First-principles data

PBEsol on HSE06 geometries predicts that P on Si's site in β-Si3N4 [P63/m] (charge 0, spin 1/2, about C1 symmetry, nucleus: P with 4 N at 1.67 to 1.81 Å, part of the defect and with the most spin) (remark: this charge is never the stable one) has a net spin on the atom (in its Voronoi cell) of 0.348 electrons.

RPBE//r2SCAN+rVV10 predicts that the reaction OH(surface) + HF(g) → F(surface) + H2O(g) on InGaZnO4 (amorphous, OH-terminated, rearranged) with F substituted for OH at an areal density of 1.7 nm⁻² (surface unit cell of 1.16 nm²) (remark: not checked against measurements; one patch of a glass that a learned potential made) has a mean reaction energy (from zero up to this coverage) of -0.52 eV and a mean reaction energy (from 0.9 per nm² up to this coverage) of -0.56 eV.

ωB97M-V//ωB97X-D3(BJ) predicts that the gas-phase dissociation Mo(NtBu)F2⁻ → Mo(NtBu)F + F⁻ (remark: not checked against measurements) has a dissociation energy at 0 K of 3.33 eV.

r²SCAN predicts that an O vacancy holding one H in amorphous In-Sn-Zn oxide (In:Sn:Zn = 3:1:2) (charge -1, with H bonded to In at 1.93 Å, In at 2.01 Å, and 2.76 Å from the nearest O) (remark: a learned potential made the glass; this method's wavenumbers just missed their lab check) has a highest harmonic wavenumber of H of 1295 cm-1 and a Bader charge of H of -0.49 e.

r2SCAN+rVV10 predicts that SiHMe3 adsorbed on Ru(0001), with a quarter layer of O in hcp hollows (2×2) (coverage 0.99 per nm², reacted: split into SiC3H9 (on O) and H (on Ru), 1 Si-H bond opened) (remark: not checked against measurements; other products may be lower) has a reactive adsorption energy from the gas (negative if exothermic) of -2.08 eV.

r2SCAN+rVV10//rev-vdW-DF2 gives the reaction Mo(PhEt)* → Mo* + PhEt* on Mo(110) (PhEt: ethylbenzene) (remark: this method puts whole depositions too far uphill) a reaction energy (each species adsorbed separately) of 0.02 eV.

r2SCAN+rVV10 gives monoclinic (P21/c) ZrO2 with Lu on 6.25% of the cation sites and compensating vacancies on 1.56% of the O sites (clamped to the polar phase's (111) plane at +2% biaxial strain, in its own lowest orientation, one quasi-random Zr30Lu2O63 cell) (remark: not checked against measurements) a mean static permittivity (at fixed strain) of 20.8, a static permittivity normal to the film (at fixed strain, with its long axis at about 55° to the film's normal, its twofold axis at about 55° to the film's normal and the normal within its obtuse angle) of 21.2, a mean optical permittivity of 4.95, a lowest principal static permittivity (at fixed strain) of 18.0, a middle principal static permittivity (at fixed strain) of 21.5 and a highest principal static permittivity (at fixed strain) of 22.8.

HSE06 on r2SCAN geometries predicts that an O atom (bonded to 1 In and 2 Ga; 2.95 Å from the defect) (the lower in coupling of 2 such) at an O vacancy holding two H (charge 0; as two H on metals; the missing O was bonded to 3 Ga; nearest metals Ga at 2.0 Å, Ga at 2.0 Å, Ga at 2.5 Å, Ga at 3.2 Å and Ga at 3.6 Å) in amorphous In-Ga oxide (In:Ga = 1:5) (remark: such values missed their lab check; a learned potential made the glass; the sign means little, as η is near 1) has a quadrupole coupling C_Q of ¹⁷O of 4.42 MHz.

r2SCAN+rVV10 predicts that tetragonal (P42/nmc) ZrO2 with Ti on 9.38% of the cation sites (stress-free, one quasi-random Zr29Ti3O64 cell) has an effective coordination number of Ti of 4.3, a mean bond length of Ti of 1.885 Å, an effective coordination number of Zr of 6.5, a mean bond length of Zr of 2.145 Å, an effective coordination number of O of 3.1 and a mean bond length of O of 2.113 Å.

r2SCAN+rVV10 on rescaled rev-vdW-DF2 geometries predicts that penetration of atomic oxygen into the aluminum-terminated (100) surface of RuAl (1.4 O atoms/nm², from the lowest-energy site within 2.15 Å below the surface to the lowest-energy site at a depth of 2.15–4.3 Å) (remark: not checked against measurements) has an overall barrier (without zero-point energy) of 1.23 eV.

transition-state theory on r2SCAN+rVV10 predicts that the reaction C2H4(g) → C2H4* (addition to dangling bonds; one C atom bonds to each site) at an atom of a step's edge and a top atom bonded to it (bare Si and bare C) on bilayer-stepped 4H-SiC(000-1), otherwise H-saturated (surface cell area 2.62 nm²) (remark: this method missed its lab check on barriers) has a log10 of the rate of crossing the barrier in s⁻¹ (from the gas at 1 Torr, per free site, 1100 °C) of 2.6, a log10 of the rate of crossing the barrier in s⁻¹ (from the gas at 1 Torr, per free site, 1350 °C) of 2.6 and a log10 of the rate of crossing the barrier in s⁻¹ (from the gas at 1 Torr, per free site, 1600 °C) of 2.7.

RPBE-D3//r2SCAN+rVV10 predicts that Pt(MeCp)Me3 adsorbed on hydroxylated wurtzite ZnO(10-10), with 3.0 terminal OH, 3.0 bridging OH and 3.0 H2O per nm² (coverage 0.75 per nm², intact) (remark: not checked against measurements) has an adsorption energy (negative if bound) of -0.70 eV.

ωB97X-D3(BJ) predicts that the product complex of the gas-phase reaction Si(CH3)3(N(CH3)2) + Si(O)(OSiH3)3 → Si(CH2)(CH3)2(N(CH3)2) + Si(OH)(OSiH3)3 (doublet; second reactant: a molecular model of a non-bridging oxygen, which is an Si-O radical; surface modeled: silica) has a C-H distance (bond that the reaction breaks) of 3.27 Å, a C-H Mayer bond order (bond that the reaction breaks) of 0.00, a O-H distance (bond that the reaction forms) of 1.00 Å and a O-H Mayer bond order (bond that the reaction forms) of 0.86.

r2SCAN on HSE06 geometries predicts that arsenic on the aluminum site (As_Al) in wurtzite aluminum nitride (charge -3, spin 1/2, about C1 symmetry, nucleus: Al with 4 N at 1.84 to 1.92 Å, 2.73 Å from the atom with the most spin) (remark: this charge is never the stable one) has a quadrupole coupling eQVzz/h of ²⁷Al of -5.60 MHz and a net spin on the atom (in its Voronoi cell) of 0.024 electrons.

GGA-PBEsol predicts that a 6-atom Au cluster on Pt(111) (unreacted with the surface) (remark: the same calculation in r2SCAN+rVV10 missed its lab check; a larger cell may hold a lower, longer shape) has an energy of the heaped or upright form less the flat-lying form of 0.41 eV.

r2SCAN-D4/SMD//B3LYP-D4 with 12 explicit outer waters predicts that aqueous-phase ligand substitution ([Cu(H2O)4]⁺ + C2H4N4 → [Cu(C2H4N4)(H2O)2]⁺ + 2 H2O) (ligand, in any protonation state: 3-amino-1,2,4-triazole) (remark: the same calculation in ωB97M-V/SMD missed its lab check; the method's mean absolute error on like measurements is 1.9 log units; a structure keeps a stray imaginary mode) has a log10 of the binding constant at 25 °C of 6.9.